Simulation summary

compound & symmetry & system & functional & result \\
\hline
MoReSe$_4$ & - & 2D sheet, biaxially strained in plane by -0.5% & DFT (r2SCAN) & density of states within about 0.2 eV of the Fermi level 0.378 states/eV per atom \\
orthorhombic W$_4$Ag & Fmmm, no. 69 & - & DFT-PBE & longest distance from Ag to its first shell of neighbours 3.298 Å \\